Calculated properties

1. amorphous indium gallium zinc oxide with an atomic ratio of In:Ga:Zn = 2:1:1, Ga atom (bonded to 5 O; 3.37 Å from the defect) at an O vacancy with one H 3.1 Å away (charge -1; as H on metal; the missing O was bonded to 1 Ga and 2 Zn; the metals nearest to the vacant site are Zn at 1.6 Å, Ga at 1.6 Å, Zn at 2.2 Å, Zn at 2.6 Å and In at 3.3 Å): r²SCAN (remark: such values missed their lab check; a learned potential made the glass; the structure isn't a minimum in HSE06; it may ionize in a larger cell; metals trap two of the electrons, and in HSE06 such forms are almost never as stable as charge +1) ⁷¹Ga QCC (C_Q) 14.0 MHz, quadrupole asymmetry parameter η 0.45
2. amorphous Ga-Zn oxide (Ga:Zn = 5:1), Ga atom (with a share of the trapped electrons; neighbours O at 1.84, 1.93 and 2.10 Å; nearest metal Ga at 2.49 Å; 1.67 Å from the defect) at an O vacancy (charge 0; the missing O was bonded to 3 Ga; nearest metals Ga at 1.2 Å, Ga at 1.7 Å, Ga at 2.6 Å, Ga at 3.1 Å and Ga at 3.1 Å): LAK on r²SCAN geometries (remark: such values missed their lab check; a learned potential made the glass; includes a lasting rearrangement of the glass; the sign means little, as η is near 1) ⁷¹Ga QCC (C_Q) 28.4 MHz, quadrupole asymmetry parameter η 0.91
3. non-crystalline Ga-Zn oxide of metal composition Ga:Zn = 2:1, Ga atom (bonded to 5 O at 1.83 to 2.08 Å), defect-free quenched configuration #3: LAK on r²SCAN geometries (remark: such values missed their lab check; a learned potential made the glass) ⁷¹Ga QCC (C_Q) -17.4 MHz
4. amorphous indium gallium zinc oxide with an atomic ratio of In:Ga:Zn = 3:1:2, Ga atom (bonded to 4 O; 3.14 Å from the defect) at an O vacancy with one H 2.8 Å away (charge -1; as H on metal; the missing O was bonded to 2 In, 1 Ga and 1 Zn; the metals nearest to the vacant site are In at 1.5 Å, In at 2.1 Å, Zn at 2.2 Å, Ga at 2.2 Å and Ga at 3.4 Å): LAK on r²SCAN geometries (remark: such values missed their lab check; a learned potential made the glass; metals trap two of the electrons, and in HSE06 such forms are almost never as stable as charge +1) ⁷¹Ga QCC (C_Q) -15.3 MHz
5. amorphous indium gallium zinc oxide with an atomic ratio of In:Ga:Zn = 10:1:1, Ga atom (neighbours O at 1.83, 1.85 and 1.87 Å; H at 1.64 Å; nearest metal Ga at 2.98 Å; 1.64 Å from the defect) at an O vacancy holding two H (charge +2; as one H on metal and a hydroxyl; the missing O was bonded to 2 Ga and 1 Zn; nearest metals Ga at 1.8 Å, Zn at 1.9 Å, Ga at 2.8 Å, Ga at 3.2 Å and In at 3.5 Å): HSE06 on r²SCAN geometries (remark: such values missed their lab check; a learned potential made the glass) ⁷¹Ga QCC (C_Q) -8.4 MHz, quadrupole asymmetry parameter η 0.56
6. glassy Ga2O3, Ga atom (bonded to 5 O; 2.14 Å from the defect) at an O vacancy (charge +2; the missing O was bonded to 3 Ga; nearest metals Ga at 1.8 Å, Ga at 2.1 Å, Ga at 2.4 Å, Ga at 2.8 Å and Ga at 3.3 Å): r²SCAN (remark: such values missed their lab check; a learned potential made the glass; the structure isn't a minimum in HSE06; includes a lasting rearrangement of the glass) ⁷¹Ga QCC (C_Q) 12.7 MHz, quadrupole asymmetry parameter η 0.45
7. glassy InGaZnO4, Ga atom (bonded to 4 O; 3.53 Å from the defect) at an O vacancy with one H 2.4 Å away (charge -1; as H on metal; the missing O was bonded to 3 In and 1 Ga; the metals nearest to the vacant site are Ga at 1.4 Å, In at 1.9 Å, In at 2.1 Å, In at 2.5 Å and Ga at 3.4 Å): r²SCAN (remark: such values missed their lab check; a learned potential made the glass; it may ionize in a larger cell; metals trap two of the electrons, and in HSE06 such forms are almost never as stable as charge +1) ⁷¹Ga QCC (C_Q) 24.2 MHz, quadrupole asymmetry parameter η 0.49
8. non-crystalline Ga-Zn oxide of metal composition Ga:Zn = 1:1, Ga atom (bonded to 4 O; 1.79 Å from the defect) at an O vacancy (charge +2; the missing O was bonded to 2 Ga and 1 Zn; nearest metals Ga at 1.8 Å, Zn at 2.5 Å, Ga at 2.6 Å, Ga at 2.7 Å and Ga at 3.4 Å): HSE06 on r²SCAN geometries (remark: such values missed their lab check; a learned potential made the glass; includes a lasting rearrangement of the glass) ⁷¹Ga QCC (C_Q) 24.9 MHz
9. amorphous indium gallium zinc oxide with an atomic ratio of In:Ga:Zn = 1:2:1, Ga atom (neighbours O at 1.79, 1.84 and 1.91 Å; H at 1.61 Å; nearest metal Ga at 2.82 Å; 1.61 Å from the defect) at an O vacancy holding one H (charge +1; as H on metal; the missing O was bonded to 1 In and 2 Ga; nearest metals Ga at 1.9 Å, In at 2.1 Å, Ga at 2.4 Å, Zn at 2.8 Å and In at 3.6 Å): r²SCAN (remark: such values missed their lab check; a learned potential made the glass) ⁷¹Ga QCC (C_Q) 19.9 MHz, quadrupole asymmetry parameter η 0.79
10. amorphous indium gallium zinc oxide with an atomic ratio of In:Ga:Zn = 3:2:1, Ga atom (bonded to 4 O; 3.31 Å from the defect) at an O vacancy holding one H (charge -1; as H on metal; the missing O was bonded to 3 In; nearest metals In at 1.9 Å, In at 2.0 Å, In at 2.4 Å, In at 3.0 Å and Ga at 3.5 Å): r²SCAN (remark: such values missed their lab check; a learned potential made the glass; metals trap two of the electrons, and in HSE06 such forms are almost never as stable as charge +1) ⁷¹Ga QCC (C_Q) 18.0 MHz, quadrupole asymmetry parameter η 0.52
11. amorphous Ga-Zn oxide (Ga:Zn = 1:2), Ga atom (bonded to 4 O; 3.93 Å from the defect) at interstitial H (charge -1; as H on metal; nearest metals Ga at 1.7 Å, Zn at 1.7 Å, Ga at 2.6 Å, Zn at 2.9 Å and Zn at 3.3 Å): LAK on r²SCAN geometries (remark: such values missed their lab check; a learned potential made the glass; usually not the lowest form at this charge) ⁷¹Ga QCC (C_Q) 18.1 MHz
12. amorphous indium gallium zinc oxide with an atomic ratio of In:Ga:Zn = 3:1:1, Ga atom (bonded to 5 O at 1.87 to 2.00 Å), defect-free quenched configuration #6: LAK on r²SCAN geometries (remark: such values missed their lab check; a learned potential made the glass) ⁷¹Ga QCC (C_Q) 6.5 MHz
13. amorphous indium gallium zinc oxide with an atomic ratio of In:Ga:Zn = 1:1:2, Ga atom (bonded to 4 O; 3.84 Å from the defect) at an O vacancy (charge +2; the missing O was bonded to 4 Zn; nearest metals Zn at 2.2 Å, Zn at 2.5 Å, Zn at 2.6 Å, Ga at 3.3 Å and Ga at 3.6 Å): r²SCAN (remark: such values missed their lab check; a learned potential made the glass) ⁷¹Ga QCC (C_Q) -12.6 MHz, quadrupole asymmetry parameter η 0.47
14. amorphous indium gallium zinc oxide with an atomic ratio of In:Ga:Zn = 1:3:2, Ga atom (bonded to 4 O; 3.64 Å from the defect) at interstitial H (charge -1; as a hydroxyl; nearest metals Ga at 2.5 Å, Zn at 2.5 Å, Zn at 2.6 Å, Ga at 2.7 Å and In at 2.9 Å): LAK on r²SCAN geometries (remark: such values missed their lab check; a learned potential made the glass; metals trap two of the electrons, and in HSE06 such forms are almost never as stable as charge +1; includes a lasting rearrangement of the glass; the sign means little, as η is near 1) ⁷¹Ga QCC (C_Q) -19.7 MHz
15. non-crystalline In-Ga oxide of metal composition In:Ga = 1:2, Ga atom (bonded to 4 O at 1.83 to 1.88 Å) (the higher in coupling of 2 such), defect-free quenched configuration #3: LAK on r²SCAN geometries (remark: such values missed their lab check; a learned potential made the glass) ⁷¹Ga QCC (C_Q) 6.7 MHz
16. non-crystalline In-Ga oxide of metal composition In:Ga = 1:5, Ga atom (neighbours O at 1.79, 1.85, 1.86 and 1.96 Å; nearest metal Ga at 2.90 Å; 1.8 Å from the defect) at an O vacancy (charge +2; the missing O was bonded to 3 Ga; nearest metals Ga at 1.8 Å, Ga at 2.0 Å, Ga at 2.3 Å, Ga at 2.5 Å and Ga at 3.2 Å): HSE06 on r²SCAN geometries (remark: such values missed their lab check; a learned potential made the glass; includes a lasting rearrangement of the glass) ⁷¹Ga QCC (C_Q) -25.5 MHz, quadrupole asymmetry parameter η 0.63
17. amorphous In-Ga-Zn oxide (In:Ga:Zn = 1:4:1), Ga atom (bonded to 4 O; 3.61 Å from the defect) at an O vacancy (charge +2; the missing O was bonded to 2 Ga and 1 Zn; nearest metals Ga at 2.3 Å, Zn at 2.4 Å, Ga at 2.6 Å, Ga at 3.5 Å and Ga at 3.6 Å): HSE06 on r²SCAN geometries (remark: such values missed their lab check; a learned potential made the glass) ⁷¹Ga QCC (C_Q) -16.1 MHz
18. non-crystalline In-Ga oxide of metal composition In:Ga = 1:1, Ga atom (bonded to 4 O at 1.81 to 1.89 Å), defect-free quenched configuration #7: r²SCAN with semicore states (remark: such values missed their lab check; a learned potential made the glass) ⁷¹Ga QCC (C_Q) 19.4 MHz
19. amorphous indium gallium zinc oxide with an atomic ratio of In:Ga:Zn = 2:3:1, Ga atom (bonded to 4 O; 2.78 Å from the defect) at an O vacancy holding one H (charge -1; as H on metal; the missing O was bonded to 3 In and 1 Ga; nearest metals Ga at 2.0 Å, In at 2.3 Å, In at 2.3 Å, In at 2.4 Å and Ga at 2.8 Å): LAK on r²SCAN geometries (remark: such values missed their lab check; a learned potential made the glass; it may ionize in a larger cell; metals trap two of the electrons, and in HSE06 such forms are almost never as stable as charge +1; includes a lasting rearrangement of the glass) ⁷¹Ga QCC (C_Q) -11.8 MHz
20. amorphous indium gallium zinc oxide with an atomic ratio of In:Ga:Zn = 5:1:6, Ga atom (bonded to 4 O; 3.66 Å from the defect) at an O vacancy (charge 0; the missing O was bonded to 2 In and 2 Zn; nearest metals In at 1.8 Å, In at 1.9 Å, Zn at 2.0 Å, Zn at 2.6 Å and Ga at 3.7 Å): r²SCAN (remark: such values missed their lab check; a learned potential made the glass) ⁷¹Ga QCC (C_Q) -10.8 MHz, quadrupole asymmetry parameter η 0.71
21. amorphous In-Ga oxide (In:Ga = 2:1), Ga atom (bonded to 5 O at 1.83 to 2.19 Å), defect-free, quenched sample 7: r²SCAN with semicore states (remark: such values missed their lab check; a learned potential made the glass; the sign means little, as η is near 1) ⁷¹Ga QCC (C_Q) 13.2 MHz
22. amorphous indium gallium zinc oxide with an atomic ratio of In:Ga:Zn = 2:1:2, Ga atom (bonded to 4 O; 2.98 Å from the defect) at interstitial H (charge -1; as H on metal; nearest metals Zn at 1.7 Å, Zn at 1.8 Å, In at 3.0 Å, Ga at 3.0 Å and In at 3.2 Å): r²SCAN (remark: such values missed their lab check; a learned potential made the glass; usually not the lowest form at this charge) ⁷¹Ga QCC (C_Q) 14.7 MHz, quadrupole asymmetry parameter η 0.82
23. non-crystalline Ga-Zn oxide of metal composition Ga:Zn = 1:5, Ga atom (bonded to 4 O; 3.16 Å from the defect) at an O vacancy holding one H (charge +1; as H on metal; the missing O was bonded to 1 Ga and 2 Zn; nearest metals Ga at 1.7 Å, Zn at 1.9 Å, Zn at 2.1 Å, Ga at 3.2 Å and Zn at 3.2 Å): r²SCAN (remark: such values missed their lab check; a learned potential made the glass; the sign means little, as η is near 1) ⁷¹Ga QCC (C_Q) -8.7 MHz, quadrupole asymmetry parameter η 0.96
24. amorphous indium gallium zinc oxide with an atomic ratio of In:Ga:Zn = 2:1:3, Ga atom (bonded to 4 O; to 5 O without the defect; 3.36 Å from the defect) at an O vacancy (charge 0; the missing O was bonded to 3 In and 1 Zn; nearest metals In at 2.2 Å, In at 2.3 Å, Zn at 2.4 Å, Zn at 3.2 Å and Zn at 3.2 Å): HSE06 on r²SCAN geometries (remark: such values missed their lab check; a learned potential made the glass; it may ionize in a larger cell; includes a lasting rearrangement of the glass) ⁷¹Ga QCC (C_Q) 19.7 MHz
25. amorphous In-Ga oxide (In:Ga = 3:1), Ga atom (bonded to 4 O; 3.91 Å from the defect) at an O vacancy holding one H (charge +1; as H on metal; the missing O was bonded to 3 In; nearest metals In at 2.2 Å, In at 2.5 Å, In at 2.6 Å, In at 2.8 Å and Ga at 3.0 Å): HSE06 on r²SCAN geometries (remark: such values missed their lab check; a learned potential made the glass) ⁷¹Ga QCC (C_Q) 12.5 MHz